Computed values

| crystal | space group | functional | remark | result |
|---|---|---|---|---|
| HgNiAsBr | P3m1 | SevenNet-l3i5 (machine-learned potential) | doubtful: it relaxed to a cell whose proportions differ from the given one's by over 8% | VRH shear modulus G 8.68 GPa; isotropic Young's modulus in the Voigt–Reuss–Hill (VRH) scheme 24.85 GPa; C11 63.04 GPa; C12 50.76 GPa; C13 59.80 GPa; C33 112.2 GPa |
| LiGaO2 | P41212 | optB88-vdW | - | mh* (harmonic average over directions) 1.736 m₀ |